Computed values

Mn2HfTiO6 [R3], -1% biaxial strain in the (0001) plane; LDA; net magnetization: 0.00 Bohr magnetons per atom
Ni6CuAl [P4/mmm, no. 123]; PBE; net magnetization: 0.27 Bohr magnetons per atom
Fe14CoNi [Cmmm]; PBE; net magnetization: 2.30 Bohr magnetons per atom
Fe3NiB4 [Pm, no. 6], under biaxial strain of +2.4% in the (010) plane, other dimensions fixed; PBE; net magnetization: 0.36 Bohr magnetons per atom
LiMnPO4 [Pnma], +2.4% biaxial strain in the (001) plane, other dimensions held; PBE; net magnetization: 0.71 Bohr magnetons per atom
Fe2Co4PbSi [R-3m, no. 166], under biaxial strain of +1% in the (0001) plane, other dimensions fixed; PBEsol; net magnetization: 1.20 Bohr magnetons per atom
Ca2MnSi2O7 [P-421m]; PBE+U; net magnetization: 0.00 Bohr magnetons per atom
Fe4CoPtNi2 [P4/mmm, no. 123]; vdW-DF; net magnetization: 1.68 Bohr magnetons per atom
B2 FeAl; r2SCAN; net magnetization: 0.91 Bohr magnetons per atom
Ti4CrAlN2 [P-6m2, no. 187], under uniaxial strain of -0.5% in the [0001] direction; PBEsol; net magnetization: 0.28 Bohr magnetons per atom
LiMnRhO4 [Imma], -2% uniaxial strain along [100]; PBE+U; net magnetization: 0.43 Bohr magnetons per atom
Mn3FeNi12 [P4/mmm], +1.5% biaxial strain in the (001) plane; RPBE; net magnetization: 1.20 Bohr magnetons per atom
Pd2Ni3 [C2/m, no. 12], antiferromagnetic order between adjacent (010) planes; r2SCAN; net magnetization: 0.00 Bohr magnetons per atom
MnZnSeTe [P3m1, no. 156]; WC (remark: not the ground state); net magnetization: 1.21 Bohr magnetons per atom
pyrochlore Nd2Hf2O7; LDA+U; net magnetization: 0.55 Bohr magnetons per atom
Ag2CoMnF7 [Imma, no. 74]; r2SCAN; net magnetization: 0.64 Bohr magnetons per atom
MgMnOSe [Pm, no. 6], (010) in-plane biaxial strain of -1%; PBEsol; net magnetization: 0.00 Bohr magnetons per atom
rock-salt EuTe [Fm-3m]; r2SCAN; net magnetization: 3.50 Bohr magnetons per atom
RbNiVF6 [Imma]; r2SCAN; net magnetization: 0.00 Bohr magnetons per atom
ZnCdCu2F8 [Cccm]; r2SCAN; net magnetization: 0.17 Bohr magnetons per atom
LaMn4Al8 [I4/mmm, no. 139]; r2SCAN; net magnetization: 0.83 Bohr magnetons per atom
NaFeNb2O6 [P4/mmm, no. 123], at a pressure of 10 GPa; r2SCAN (remark: doubtful: the cells may be in different spin or electronic states, so their differences needn't come from the stated change); net magnetization: 0.32 Bohr magnetons per atom
Zr4Ni2In5 [P2/m, no. 10]; PBE; net magnetization: 0.00 Bohr magnetons per atom
LaFeAl2O6 [Fm-3m, no. 225]; AM05 (remark: not the ground state); net magnetization: 0.49 Bohr magnetons per atom